Q: What does RPBE//rev-vdW-DF2 give for the reaction Ir(CH2CHCHCH2)* + O* → Ir(CH2CHCHCH)* + OH* on Ir(100)?
A: The reaction barrier referenced to the separately adsorbed reactants is 1.11 eV.